When tetragonal ordered WNbGe$_{0.5}$Si$_{3.5}$ (space group P4mm) is calculated with MACE-MPA-0 (machine-learned potential), the lowest Γ-point phonon frequency excluding acoustic modes (imaginary reported as negative) is 71.80 1/cm. When trigonal Zr$_3$S$_3$SeTe$_2$ (space group P31m) is calculated with r2SCAN+D3(BJ), the lowest Γ-point phonon frequency excluding acoustic modes (imaginary reported as negative) is 72.56 1/cm. When tetragonal ordered Mg$_{0.5}$Hg$_{0.5}$Te (space group I$\bar{4}$2d) is calculated with PBEsol, the lowest Γ-point phonon frequency excluding acoustic modes (imaginary reported as negative) is 25.54 1/cm. We ran r2SCAN on orthorhombic ordered Sn$_{0.5}$Ge$_{0.4}$Si$_{0.1}$ (space group Imm2) (at 4 gigapascals) and found that its lowest Γ-point phonon frequency excluding acoustic modes (imaginary reported as negative) is 32.02 1/cm.